Calculated properties

The neutral V_Rh defect in KSrRhH₆ [No. 216] (36-atom simulation cell) was studied in DFT (r2SCAN) (remark: doubtful), where its net spin magnetization integrated over the cell equals 0.407 μ_B and its maximum site-projected spin moment equals 0.043 μ_B.

Within DFT-LDA, the Cu_Ni defect in PdNiF₆ [No. 148] (site fraction 1/4) is found to have a net spin magnetization integrated over the cell of 7 μ_B and a maximum site-projected spin moment of 1.563 μ_B.

Within mTASK, the B_C defect (2-fold site) in K₃CuC₄N₄ [No. 161] (site fraction 1/8) is found to have a net spin magnetization integrated over the cell of 1 μ_B and a maximum site-projected spin moment of 0.300 μ_B.

The Ni_Ge defect in inverse Heusler Mn₂CoGe [No. 216] (site fraction 1/8) was studied in DFT (PBEsol) (remark: doubtful), where its net spin magnetization integrated over the cell equals 20.17 μ_B and its maximum site-projected spin moment equals 2.860 μ_B.

Within DFT (PBEsol), the Sb_Se defect (3-fold site) in Cs₂BaCd₂Se₄ [No. 12] (site fraction 1/12) is found to have a net spin magnetization integrated over the cell of 1 μ_B and a maximum site-projected spin moment of 0.312 μ_B.

Within HSEsol, the neutral V_Fe defect in Sr₃FeN₃ [No. 176] (28-atom simulation cell) is found to have a net spin magnetization integrated over the cell of 2 μ_B and a maximum site-projected spin moment of 1.877 μ_B.

Within HISS, the neutral Nb_Te defect in NbTeBr₃ [No. 13] (40-atom simulation cell) is found to have a net spin magnetization integrated over the cell of 1 μ_B and a maximum site-projected spin moment of 1.101 μ_B.

Within DFT (PBEsol), Te substituting for Ta in LaTaO4 [Cmc21] (25% Te) (remark: doubtful: the moment doesn't fit the electron count, so bands are partly filled on this k-mesh) is found to have a net spin magnetization integrated over the cell of 0.501 μ_B and a maximum site-projected spin moment of 0.082 μ_B.

Within DFT (PBEsol), a neutral Cl-on-Pd antisite in PdSe6Cl2 [P21/c] (36-atom cell) (remark: doubtful) is found to have a net spin magnetization integrated over the cell of 0.000 μ_B and a maximum site-projected spin moment of 0.000 μ_B.

Within AM05, the neutral Al_Sb defect (site 1 of 2) in ordered AlP₀.₅Sb₀.₅ [No. 160] (72-atom simulation cell) (remark: doubtful: the moment doesn't fit the electron count, so bands are partly filled on this k-mesh) is found to have a net spin magnetization integrated over the cell of 0.504 μ_B and a maximum site-projected spin moment of 0.034 μ_B.

The neutral Fᵢ defect in MnIn₂SnO₆ [No. 148] (30-atom simulation cell) was studied in HISS (remark: not the ground state), where its net spin magnetization integrated over the cell equals 14 μ_B and its maximum site-projected spin moment equals 4.445 μ_B.

Within DFT (PBEsol), the neutral V_As defect in Ca₂MgPAs [No. 36] (30-atom simulation cell) (remark: doubtful) is found to have a net spin magnetization integrated over the cell of 0.489 μ_B and a maximum site-projected spin moment of 0.029 μ_B.